Calculated properties

Task: estimate the DFT-r2SCAN result for Ag on Cd's site at the coherent twin boundary on (111) in cadmium telluride [F-43m] (rotational twin, charge state -1) (remark: not checked against measurements).
Answer: dopant segregation energy at the site closest to the fault plane, taken from the side of the polar fault with the lower dopant energy, negative values meaning segregation is favored 0.008 eV and minimum segregation energy over sites near the planar fault, for the side of the polar fault on which the defect has the lower energy, negative if bound to the fault 0.000 eV

Q: What does DFT-r2SCAN give for a Zn atom (neighbours O at 1.94, 1.99, 2.06 and 2.24 Å; H at 1.66 Å; nearest metal Zn at 2.76 Å; 1.66 Å from the defect) at interstitial H (charge 0; as H on metal; nearest metals Zn at 1.7 Å, Zn at 1.8 Å, In at 2.8 Å, Zn at 2.9 Å and Zn at 3.3 Å) in In-Zn-O in the amorphous phase (In:Zn at. ratio 1:2) (remark: a learned potential made the glass; the structure isn't a minimum in HSE06; this form is never the stable one in HSE06)?
A: The atomic s spin population ρ$_s$ in the PAW sphere is -0.004 electrons, the atomic p spin population (PAW sphere) is 0.005 electrons and the local d spin magnetization in the PAW sphere is 0.058 electrons.